DFT-HSE06 predicts that Hg₂Mg₄STe₅ (P3m1) (at a pressure of 3 GPa) has a volume of 24.3 Å^3/atom. DFT-PBEsol gives MgCdZn4S2Se4 (P1) a volume of 22.7 Å^3/atom.